Calculations on CsUPo2 (space group P63/mmc) with r2SCAN+rVV10 shifted to the HSE06 gap yield a real part of the refractive index at 589 nm with the electric field perpendicular to c of 2.33 and a nc(589 nm) of 2.48.
Calculations on AcIrF7 (space group P21) with r2SCAN shifted to the HSE06 gap yield a refractive index along the b axis at 589 nm of 1.72, a refractive index for 589 nm light polarised at an angle of 15° to the a-axis of 1.73 and an index of refraction at 589 nm for light polarized 25° from the c-axis of 1.85.
Calculations on C20H14Cl6Hg3N4 (space group P-1) with r2SCAN+rVV10 shifted to the HSE06 gap yield a refractive index for 589 nm light polarised at an angle of 22° to the a-axis of 1.79, a real part of the refractive index at 589 nm with the electric field 24° off the b axis of 2.04 and an index of refraction at 589 nm for light polarized 21° from the c-axis of 2.57.
Calculations on Cs2TaI5Cl (space group I4mm) with r2SCAN+rVV10 shifted to the HSE06 gap yield a real part of the refractive index at 589 nm with the electric field perpendicular to c of 2.23 and a nc(589 nm) of 2.28.
Calculations on K4ScPu3O8 (space group R-3m) with r2SCAN shifted to the HSE06 gap yield a real part of the refractive index at 589 nm with the electric field perpendicular to c of 2.97 and a nc(589 nm) of 1.96.
Calculations on Pb2CuO2Cl2 (space group I4/mmm) with r2SCAN+rVV10 shifted to the HSE06 gap yield a real part of the refractive index at 589 nm with the electric field perpendicular to c of 2.64 and a nc(589 nm) of 2.25.
With r2SCAN shifted to the HSE06 gap + spin-orbit coupling, we obtain for GeAtBr (space group P3m1) a real part of the refractive index at 589 nm with the electric field perpendicular to c of 3.75 and a nc(589 nm) of 3.09.
With r2SCAN+U+rVV10 shifted to the HSE06 gap, we obtain for LaAg2MnCl8 (space group P-1) a real part of the refractive index at 589 nm with the electric field 46° off the b axis of 1.38, a refractive index for 589 nm light polarised at an angle of 45° to the a-axis of 1.90 and an index of refraction at 589 nm for light polarized 32° from the c-axis of 2.04.
Calculations on Ba2MnNbO6 (space group C2/c) with r2SCAN+U shifted to the HSE06 gap yield a refractive index for 589 nm light polarised at an angle of 33° to the a-axis of 2.31, a refractive index along the b axis at 589 nm of 2.33 and an index of refraction at 589 nm for light polarized 51° from the c-axis of 2.36.
Calculations on LaPaN2Te (space group I4mm) with r2SCAN shifted to the HSE06 gap yield a real part of the refractive index at 589 nm with the electric field perpendicular to c of 3.68 and a nc(589 nm) of 3.23.
Calculations on CsPSeS2 (space group Immm) with r2SCAN+rVV10 shifted to the HSE06 gap yield a refractive index n along [100] at λ = 589 nm of 2.28, a refractive index along the b axis at 589 nm of 2.15 and a nc(589 nm) of 2.35.
Calculations on Na4FeSbO6 (space group C2) with r2SCAN+U shifted to the HSE06 gap yield a refractive index along c* at a wavelength of 589 nm of 1.80, a real part of the refractive index at 589 nm with the electric field 5° off the b axis of 1.89 and a refractive index for 589 nm light polarised at an angle of 5° to the a-axis of 1.90.